Calculated properties

am-InGaZnO4, Ga atom (bonded to 4 O at 1.82 to 1.98 Å), defect-free, quenched sample 5; LAK on r²SCAN geometries (remark: such values missed their lab check; a learned potential made the glass); quadrupole coupling C_Q of ⁷¹Ga 27.0 MHz
am-Ga2O3, Ga atom (neighbours O at 1.81, 1.85, 1.88 and 1.89 Å; nearest metal Ga at 3.00 Å; 2.45 Å from the defect) at an O vacancy (charge +2; the missing O was bonded to 2 Ga; nearest metals Ga at 2.4 Å, Ga at 2.7 Å, Ga at 3.0 Å, Ga at 3.3 Å and Ga at 3.5 Å); LAK on r²SCAN geometries (remark: such values missed their lab check; a learned potential made the glass); quadrupole coupling C_Q of ⁷¹Ga -20.8 MHz; field-gradient asymmetry η 0.46